Simulation summary

hybrid DFT (HSE06) run on Hf1 O8 S2 (Pnma) finished: calculated band gap = 6.2 eV
r²SCAN, from the optical spectrum run on HoIrSi3 (I4mm) finished: plasma energy of the free electrons = 4.25 eV